| Compound | Symmetry | System | Functional | Remark | Result |
|---|---|---|---|---|---|
| SnGeSe2 | - | V_{Sn}[0] (site 2 of 2) in a sheet, supercell of 32 atoms | HSE06 | doubtful: the k-mesh, or the interpolation on it, may be too coarse | calculated maximum gap around the Fermi energy 0.966 eV |
| TlSbO4(010) | Cmmm, orthorhombic | thickness t = 10.8 Å | HSE06 | doubtful: it includes the strain energy of another functional's geometry | specific surface energy 0.40 J/m2 |
| Cu2CdGeS3Se | Cm, monoclinic | - | PET-OMAD-S (machine-learned potential) | without LO-TO splitting | highest optical phonon frequency at Γ 356 cm⁻¹ |
| FeCu4S4 | I-42m, tetragonal | - | GGA-PBEsol | - | mean atomic volume 16.2 Å^3/atom |
| Cs2Ca2PSb | P4mm, tetragonal | - | GGA-PBEsol | - | mean atomic volume 37.7 Å^3/atom |
| Zr2PdSe6 | C2/m, monoclinic | - | BEEF-vdW | - | density of states N(E) averaged over approximately EF ± 0.2 eV 0.346 states/eV per atom |
| MgZn2O3 | P-3m1 | Mn substituting for Zn (site 2 of 2), 1 in 16 | r²SCAN | - | cell spin magnetic moment 5 Bohr magnetons; largest local spin magnetic moment μ_spin 4.360 Bohr magnetons |
| Mn3Sn2S2 | R-3m, rhombohedral | V_{S}[0], supercell of 28 atoms | TM | - | cell spin magnetic moment 20 Bohr magnetons; largest local spin magnetic moment μ_spin 1.847 Bohr magnetons |
| Be2Cd2Zn3S7 | Cm | neutral Be vacancy (site 1 of 2), 42-atom cell, from the pure elements | SevenNet-l3i5 (machine-learned potential) | - | formation energy E_f 3.89 eV |
| KNa2YBr6 | R3 | - | HSE06 | - | effective mass of electrons 0.38 mₑ |
| In6GaNAs6 | P1, triclinic | As_{In}[0] (site 3 of 6), supercell of 42 atoms | GGA-PBEsol | doubtful | cell spin magnetic moment 0.220 Bohr magnetons; largest local spin magnetic moment μ_spin 0.036 Bohr magnetons |
| Hf2TeSe | Pc, monoclinic | - | GGA-PBEsol | - | mean atomic volume 20.9 Å^3/atom |
| RbBi2Br7 | P-1 | (010) surface, 9.1 Å film | r²SCAN | - | conduction band minimum below the vacuum level 3.84 eV |
| CrGaAl2 | I4/mmm, tetragonal | Ga_{Cr}[0], supercell of 32 atoms | GGA-PBEsol | - | density of states N(E) averaged over approximately EF ± 0.4 eV 0.400 states/eV per atom; spin polarisation of the electronic states near the Fermi level 4.24 %; cell spin magnetic moment 2.833 Bohr magnetons; largest local spin magnetic moment μ_spin 1.839 Bohr magnetons |
| YIr2O6 | P-31m, trigonal | - | GGA-PBEsol | not the ground state | elastic stiffness coefficient c13 132.7 GPa; elastic stiffness coefficient c33 161.5 GPa; elastic stiffness coefficient c44 76.12 GPa; largest local spin magnetic moment μ_spin 0.694 Bohr magnetons; Poisson's ratio (Hill) 0.361; aggregate compressional wave velocity VP 5.175 km s⁻¹ |
| Ti6BSb2 | P-62m, hexagonal | Mo_{Ti} (14-fold site), 1/18 substitution | LDA | - | density of states N(E) averaged over approximately EF ± 0.4 eV 0.822 states/eV per atom |